Calculated properties

a-In-Ga-O (cation ratio In:Ga = 1:2), O atom (of a hydroxyl; neighbours Ga at 2.00 Å (which has 5 O), Ga at 2.14 Å (6 O), In at 2.32 Å (5 O); H at 0.987 Å; 0.99 Å from the defect) at interstitial H (charge -1; as a hydroxyl; nearest metals Ga at 2.5 Å, Ga at 2.5 Å, Ga at 2.5 Å, Ga at 2.6 Å and In at 2.8 Å) / HSE06 ΔSCF on r2SCAN geometries (remark: a learned potential made the glass; metals trap two of the electrons, and in HSE06 such forms are almost never as stable as charge +1; includes a lasting rearrangement of the glass; without the cell's charged background, about 0.2 eV higher per unit of positive charge) / core-level O 1s binding-energy shift (relative to its element's mean in the defect-free film) 0.59 eV
hydroxylated hexagonal La2O3(0001), with 10.0 OH per nm², N atom (in C7H11HfN; bonded to 2 C and Hf; accepting 2 H bonds from O) of the adsorbed product of the step O-H* + O-Hf(C5H5)(NMe2)2* → (O)2Hf(C5H5)(NMe2)* + HNMe2 (earlier: HfCp(NMe2)3 binds at O-H and loses NMe2 as HNMe2), coverage 0.83 per nm² / r2SCAN ΔSCF on r2SCAN+rVV10 geometries (remark: not checked against measurements; one of several forms of this termination; the surface is metastable, as it has a lower form; the product may have lower forms; a little less sure, as it converged slowly) / core-level N 1s binding-energy shift (relative to N bonded to 2 C and Hf in gaseous HfCp(NMe2)3, a mean over 3 such atoms) -0.93 eV / final-state (screening) part of the N 1s shift (relative to N bonded to 2 C and Hf in gaseous HfCp(NMe2)3, a mean over 3 such atoms) -0.79 eV
non-crystalline In–Ga–Zn oxide with [In]:[Ga]:[Zn] = 1:1:4, In atom (bonded to 5 O; to 6 O without the defect; 2.78 Å from the defect) at an O vacancy holding two H (charge 0; as two H on metals; the missing O was bonded to 2 In and 2 Zn; nearest metals In at 2.0 Å, Zn at 2.1 Å, Zn at 2.2 Å, In at 2.9 Å and Ga at 3.1 Å) / LAK on r2SCAN geometries (remark: such values missed their lab check, which had only other elements; a learned potential made the glass) / quadrupole coupling C_Q of ¹¹⁵In 274 MHz
amorphous In-Ga-Zn oxide (In:Ga:Zn = 2:1:3), O atom (bonded to 1 In and 3 Zn; 2.91 Å from the defect) at interstitial H (charge -1; as H on metal; nearest metals Zn at 1.7 Å, Zn at 1.7 Å, Zn at 2.6 Å, Zn at 2.7 Å and Zn at 3.0 Å) / LAK on r2SCAN geometries (remark: such values missed their lab check; a learned potential made the glass; usually not the lowest form at this charge; includes a lasting rearrangement of the glass) / quadrupole coupling C_Q of ¹⁷O -3.44 MHz